| Formula | Case | Method | Remark | Result |
|---|---|---|---|---|
| unsupported 6-cation-layer ZrO2 (010) slab cleaved from the monoclinic P21/c phase | at -1.5% biaxial strain, bare | r2SCAN+rVV10 | this method missed its lab check | cation interlayer relaxation Δd_1,2 vs. bulk (counted from the surface inward, top and bottom averaged) -7.6 %; cation interlayer relaxation Δd_2,3 vs. bulk (counted from the surface inward, top and bottom averaged) 2.0 %; cation interlayer relaxation Δd_3,4 vs. bulk (counted from the surface inward, top and bottom averaged) -0.6 % |
| free-standing HfO2 slab (parent phase: non-polar orthorhombic Pbcn, orientation: (111), cation layers: 5) | indexed on a 4.9 × 5.7 × 5.2 Å cell, with 1 HF taken up on each face per 48 Å² cell | r2SCAN+rVV10 | not checked against measurements | cation interlayer relaxation Δd_1,2 vs. bulk (counted from the surface inward, top and bottom averaged) -0.1 %; cation interlayer relaxation Δd_2,3 vs. bulk (counted from the surface inward, top and bottom averaged) 0.2 % |